With PBEsol, we obtain for ordered Si₀.₅Ge₀.₅ (Pm, No. 6) (-3% [001] uniaxial strain, lateral dimensions fixed) a strain energy E_s of 10.19 meV/atom and a stress along the uniaxial loading direction (positive for tension) of -5.112 GPa.